Formula  Space group  System  Theory  Remark  Result
Zn-substituted Pbca ZrO2 (antipolar orthorhombic), Zn/(all cations) = 3.12%, compensating O vacancy site fraction = 1.56%  -  clamped to the polar phase's (001) plane at 0% biaxial strain, in its own lowest orientation, one quasi-random Zr31ZnO63 cell  r2SCAN+rVV10  -  Zn effective coordination number 5.8; average bond length of Zn 2.141 Å; Zr effective coordination number 6.8; average bond length of Zr 2.144 Å; O effective coordination number 3.4; average bond length of O 2.142 Å
aqueous conversion of [Sn(NH2OH)2(H2O)2]²⁺ (distorted seesaw, singlet, ligand bound by 2 O on N, protonated at amine N ×2) to [Sn(NH2OH)2(H2O)]²⁺ (trigonal pyramidal, singlet, ligand bound by 2 O on N, protonated at amine N ×2)  -  balanced by liquid water; ligand, in any protonation state: hydroxylamine  r2SCAN-D4/SMD//B3LYP-D4 with no outer waters  not checked against measurements  ΔG°(25 °C) 6.7 kJ mol⁻¹
gaseous In(NH2)(NHtBu)  -  name: amido(tert-butylamido)indium  ωB97M-V//ωB97X-D3(BJ)  not checked against measurements  AIE 6.23 eV
α-Al2O3  R-3c  interstitial Co, charge 0, spin 1/2, about C1 symmetry  PBEsol on HSE06 geometries  this charge is never the stable one  spin population summed over all Al atoms -0.05 electrons; spin population summed over all Co atoms 0.98 electrons; spin population summed over all O atoms 0.07 electrons
O interstitial at SiO2/polar Al0.25Ga0.75N interfaces  -  0.4 Å into the amorphous SiO2 from interface 2, the N face, (000-1), of Al0.25Ga0.75N against SiO2, bonded to 1 N + 1 Si at charge +1, bonded to 1 Al + 1 Ga + 1 Si at charge -2  r²SCAN  one site in one model; includes a wider rearrangement of the stack; the same calculation in HSE06 missed its lab check  effective correlation energy U_eff at charge state 0 2.36 eV
Si-terminated HfSi(210) (lattice constants b < c < a) with adsorbed SiI3N(CH3)2  -  -  rev-vdW-DF2  this method missed its lab check; an adsorbate has partly split; some starts fell apart, so it may be short-lived  binding energy to the surface (negative if bound) -2.52 eV; E_form relative to CH4, NH3, SiH4, HI and H2 gases -3.18 eV
surface reaction CO2* → CO* + O* on CoAl (110), Al/Co-terminated, carrying 6.6 CO per nm² beforehand  -  0.91 nm² cell  rev-vdW-DF2  this method missed its lab check on clean surfaces' barriers; the layer rearranges into a higher form than its reference, and a lower one may exist  activation barrier relative to the adsorbed reactant 0.31 eV; transition-state energy relative to the separately adsorbed products 1.66 eV; transition-state destabilisation relative to the clean surface, both energies referenced to the gas (positive = less stable) 0.32 eV
bixbyite diindium trioxide  Ia-3  tungsten substituting for indium next to carbon substituting for oxygen, charge +3, on the In site with 6 O at 2.13 to 2.23 Å  r²SCAN  such values missed their lab check, which had only other elements  initial-state In 3d core-level binding energy shift relative to pristine bulk for an atom 3.1 Å from the defect center (3rd highest value among 3 inequivalent site types at that distance) 0.79 eV; initial-state In 3d core-level binding energy shift relative to the pristine crystal for an atom 3.1 Å from the defect center (2nd highest value among 3 inequivalent site types at that distance) 0.95 eV; initial-state ΔEB(In 3d), defective minus perfect crystal, for a single atom 3.1 Å from the defect centre (highest signed value of 3 site types there) 1.34 eV; initial-state In 3d ΔBE referenced to the defect-free host (1 atom, distance to defect center 3.8 Å, algebraic minimum over 2 nonequivalent sites at that distance) 1.22 eV; initial-state chemical shift of the indium 3d binding energy, referenced to the perfect lattice, for the atom with the higher value of 2 distinct kinds lying 3.8 Å from the centre of the defect 1.30 eV; initial-state In 3d core-level shift ΔEB with respect to the perfect crystal for the atom at 4.1 Å from the defect centre 1.28 eV
α-cristobalite SiO2(101) with 4.9 single silanols per nm²  -  band of the O-H stretch of hydrogen-bonded OH bonded to Si (one mode per cell) at the reacting site after the step O-SiMe3* + MgCp2 → O-Mg(C5H5)* + Si(C5H5)Me3 (earlier: SiMe3(NMe2) binds at O-H and loses NMe2 as HNMe2), 1.6 nm² cell  rev-vdW-DF2  such values missed their lab check in r2SCAN+rVV10; the product may have lower forms  ω_harm 3381 cm-1
a-In–Ga–Zn–O with cation ratio In:Ga:Zn = 2:1:2  -  O atom (bonded to 1 In, 1 Ga and 1 Zn; 1.80 Å from the defect) at interstitial H (charge -1; as a hydroxyl; nearest metals Zn at 2.4 Å, In at 2.5 Å, Zn at 2.6 Å, Zn at 3.0 Å and In at 3.0 Å)  r²SCAN  not checked against measurements; a learned potential made the glass; it may ionize in a larger cell; metals trap two of the electrons, and in HSE06 such forms are almost never as stable as charge +1; includes a lasting rearrangement of the glass; without the cell's charged background, about 0.2 eV higher per unit of positive charge; with the core hole its sign may differ  initial-state O 1s binding energy relative to the average for oxygen in the defect-free film -0.03 eV; initial-state ΔBE(O 1s) vs. the same atom without the defect 0.18 eV
cubic diamond (carbon)  -  monovacancy next to a substitutional magnesium atom, charge -2, spin 1, about D3d symmetry, nucleus: C with 4 C at 1.50 to 1.55 Å, 1.5 Å from the atom with the most spin, mean of 6 alike  HSE06  -  isotropic HFCC for ¹³C -5.07 MHz; anisotropic ¹³C HFC A_aniso (A∥ = A_iso + 2A_aniso) 0.40 MHz; Voronoi spin population of the atom -0.003 electrons; s-projected spin magnetization within the atom's PAW sphere -0.002 electrons; spin-up minus spin-down p occupation in the atom's PAW sphere -0.006 electrons
metal-ferroelectric-metal stack of (001)-oriented P4mm PbZr0.5Ti0.5O3 and Ir(001) electrodes at zero bias  -  16 cation planes thick, ending in (Zr,Ti)O2 below and PbO above, ordered alloy, fcc Ir strained to fit the film, abrupt single-domain model  LDA on r2SCAN+rVV10 geometries  not checked against measurements  Eup − E_down per unit area -0.57 J/m^2